DFT results

Task: estimate the r2SCAN result for Co4 Ge1 Mn2 Si1 (P4/mmm, No. 123) (remark: doubtful: it includes the strain energy of another functional's geometry).
Answer: mixing energy relative to MnCo2Si and MnCo2Ge in the Fm-3m structure 1.388 meV/atom